r2SCAN+rVV10 run on shorted metal-ferroelectric-metal structure of Pca2_1 Hf0.5Zr0.5O2(001) with Ti-terminated TiN(111) as top and bottom electrodes, 8 cation planes thick, ordered alloy, rock-salt TiN strained to fit the film, abrupt single-domain model, polarization counted from cubic fluorite, polarized from bottom to top, with one O vacancy in the outermost layer at the bottom interface, one per 79 Å², neutral cell (remark: not checked against measurements; the film became distorted at an interface) finished: number of electrons that the defect gives the bottom electrode's own atoms (Bader) = 0.88